Simulation summary

With r²SCAN+rVV10, we obtain for Y4SbPSe2 (P2/m) an average QTAIM atomic volume of Y of 16.0 Å^3, an average QTAIM atomic volume of Sb of 38.3 Å^3, an average QTAIM atomic volume of P of 31.9 Å^3 and an average QTAIM atomic volume of Se of 32.8 Å^3.
Calculations on Mg$_{2}$IrSi$_{2}$ (P4/mbm, No. 127) with r2SCAN meta-GGA yield an average QTAIM atomic volume of Mg of 5.8 Å^3, an average QTAIM atomic volume of Ir of 28.4 Å^3 and an average QTAIM atomic volume of Si of 20.2 Å^3.
With r²SCAN+U+rVV10, we obtain for KMo$_{2}$O$_{2}$Cl$_{7}$ (C2/c, No. 15) an average QTAIM atomic volume of K of 19.6 Å^3, an average QTAIM atomic volume of Mo of 11.7 Å^3, an average QTAIM atomic volume of O of 17.9 Å^3 and an average QTAIM atomic volume of Cl of 30.5 Å^3.
With r2SCAN meta-GGA, we obtain for Ca$_{2}$Co$_{2}$RhIr$_{2}$B$_{4}$ (Fmmm, No. 69) an average QTAIM atomic volume of Ca of 12.7 Å^3, an average QTAIM atomic volume of Co of 12.7 Å^3, an average QTAIM atomic volume of Rh of 19.9 Å^3, an average QTAIM atomic volume of Ir of 19.3 Å^3 and an average QTAIM atomic volume of B of 8.6 Å^3.